chalcopyrite CuGaS2 (space group I-42d), Sb substituting for S, 1 in 16 | rMS-RPBEl (remark: doubtful) | net spin moment of the cell 0.109 μB | largest spin moment on one atom 0.021 μB